Computed values

rev-vdW-DF2 gives the OsOF₅ crystal (molecular crystal, Pna2₁ (No. 33), 4 formula units per cell) (remark: this method missed its lab check on differences between like compounds; this functional's sublimation energies depend on the pseudopotentials) a sublimation energy excluding zero-point and thermal contributions of 47.0 kJ mol⁻¹, an enthalpy of sublimation at 298 K of 41.9 kJ mol⁻¹, a static sublimation energy without molecular relaxation of 47.4 kJ mol⁻¹ and an energy of the gas-phase optimised molecule relative to the isolated molecule in its crystal conformation of -0.4 kJ mol⁻¹.
PBE0-D3(BJ)/SMD//B3LYP-D4 predicts that the aqueous In(OH)₂(H₂O)-NHIn(OH)₂(H₂O) + HF₂⁻ reaction (In–N cleavage, InN cluster model) (with 3 extra explicit water molecules and 1 M etchant, route where the new group first attaches to the metal) (remark: this method missed its lab check; includes the metal's uptake of water; the metal may hold too few waters; forms with a further bridge, which can be much lower, were left out) has a ΔG of the reactant complex vs. separated reactants (25 °C) of -33.5 kJ mol⁻¹, a G_rel(TS2) at 25 °C (In–F bond making, isolated reactants = 0) of -22.9 kJ mol⁻¹ and a relative Gibbs energy of TS3 (In-N scission, 25 °C, separated reactants = 0) of 9.5 kJ mol⁻¹.
HSE06 gives an osmium dopant on a silicon site (OsSi) in β-Si₃N₄ (P6₃/m, No. 176) (charge +1, spin 1/2, about Cs symmetry, nucleus: Si with 4 N at 1.71 to 1.75 Å, 3.06 Å from the atom with the most spin, mean of 2 alike) a Voronoi spin population of the atom of 0.004 electrons, a site-projected net spin of s character (PAW sphere) of -0.001 electrons, a p-orbital spin population in the atom's PAW sphere of -0.001 electrons and an atomic d spin population ρd (PAW sphere) of 0.003 electrons.
PBEsol predicts that boundary diffusion of Bi in fcc Ir along the Σ11 (113)[11̄0] symmetric tilt boundary (remark: the same calculation in r2SCAN missed its lab check) has a segregation energy relative to the most stable site in bulk Ir (negative = favourable) of -0.87 eV.
PBEsol gives a free-standing (100) slab, 0.69 nm thick, of Ni (Fm3̄m, No. 225) (4-layer slab) a largest local magnetic moment on any atom of 0.70 μB, a lowest signed atom-resolved magnetic moment (positive along the largest moment) of 0.65 μB and a Σμ_i over all atoms in the 4-atom cell of 2.70 μB.
r2SCAN predicts that cleavage fracture on a (111) plane decorated with Mn_Cu substitutional defects in Cu (Fm3̄m, No. 225) (Mn on the relaxed fracture surface, cleaved across a 2.06 Å interplanar gap, 18.09 Mn atoms/nm² in the plane (1 per primitive planar cell), neutral supercell) has a QTAIM atomic charge q(Mn) of 0.12 e, a shortest Mn-Mn interatomic distance of 2.527 Å, a signed perpendicular distance Δz of Mn above the outermost atom of the host of 2.17 Å and a magnetic moment on the Mn atom of 3.55 μB.
PBEsol on HSE06 geometries gives Ca on Zr's site next to Cl on O's site in monoclinic ZrO2 (P21/c) (charge 0, spin 1/2, on the O site with 3 Zr at a mean 2.09 Å, about C1 symmetry, nucleus: Ca with 6 O at 2.17 to 2.44 Å and 1 Cl at 2.59 Å, part of the defect, 2.31 Å from the atom with the most spin) (remark: this charge is never the stable one) a CQ(⁴³Ca) of -2.06 MHz and a Voronoi spin population of the atom of 0.000 electrons.
TASK on r²SCAN geometries gives InN:Se (P6_3mc, N_Se = 8.9×10²⁰ cm⁻³, substitutional on 2.78% of the N sublattice) (neutral dopants in a periodic supercell, undoped r2SCAN lattice parameters, without SOC) (remark: the same calculation in HSE06 missed its lab check) a calculated change in the gap between the host-like VBM and CBM on doping of -0.002 eV.
HSE06 predicts that Be on Ga's site next to Si on Ga's site in beta-Ga2O3 (C2/m) (charge +1, spin 1/2, on the Ga site with 4 O at a mean 1.84 Å and the Ga site with 4 O at a mean 1.84 Å, about Cs symmetry, nucleus: O with 1 Be at 1.60 Å and 2 Ga at 1.83 to 1.93 Å, 2.7 Å from the atom with the most spin, mean of 2 alike) has a p-orbital spin population in the atom's PAW sphere of 0.018 electrons.
rev-vdW-DF2 gives the band of the antisymmetric Al-C stretch of CH3 bonded to Al (one mode per cell) at the reacting site after the step O-SiMe3* + AlMe3 → O-AlMe2* + SiMe4 (earlier: SiMe3(NMe2) binds at O-H and loses NMe2 as HNMe2) on (0001)-oriented α-Al₂O₃ with a hydroxylated surface (15.3 bridging OH sites/nm²) (slab model with a cell area of 1.4 nm²) (remark: the product may have lower forms) an average length of the bonds undergoing the stretching vibration of 2.007 Å.
LAK on r²SCAN geometries gives a Ga atom (bonded to 5 O at 1.85 to 2.12 Å) in amorphous In-Ga oxide (In:Ga = 1:5) (defect-free, quenched sample 3) (remark: such values missed their lab check; a learned potential made the glass; the sign means little, as η is near 1) a ⁷¹Ga quadrupole coupling constant (C_Q) of 16.6 MHz.
r²SCAN with a full core hole predicts that an O atom (neighbours Ga at 1.87 Å (which has 4 O), Ga at 1.96 Å (5 O), Ga at 2.00 Å (4 O), Ga at 2.25 Å (5 O); 2.92 Å from the defect) at an O vacancy (charge +2; the missing O was bonded to 3 Ga; nearest metals Ga at 2.3 Å, Ga at 2.3 Å, Ga at 2.9 Å, Ga at 3.0 Å and Zn at 3.3 Å) in amorphous Ga-Zn-O with Ga:Zn = 5:1 (remark: such values missed their lab check; a learned potential made the glass; includes a lasting rearrangement of the glass) has a change in oxygen K-edge X-ray absorption onset energy from that of the same atom without the defect of -0.74 eV and a defect-induced shift of the same atom's O K-edge absorption centroid of 0.06 eV.